{"formula": "one ruthenium atom on an unsupported GaS monolayer with one sulfur vacancy on the upper side", "case": "initial adsorption site, atom arriving from below", "xc": "r2SCAN+rVV10", "remark": "this method missed its lab check", "z − z_mid, with z_mid the mid-plane of the sheet [Å]": -3.84}
{"formula": "one Sb atom on substrate-free monolayer 1H-WS2 with an isolated O_S point defect in the top S sublayer", "case": "at its adsorption site for approach from above", "xc": "r2SCAN+rVV10", "remark": "this method missed its lab check", "z − z_mid, with z_mid the mid-plane of the sheet [Å]": 4.16}